{"formula": "CGe₂Si₄Sn", "sg": "#8", "xc": "revTPSS", "remark": "doubtful: it includes the strain energy of another functional's geometry", "enthalpy of mixing ΔH_mix from the Cm end members Si₂GeSn and Si₂GeC [meV atom⁻¹]": 138.7}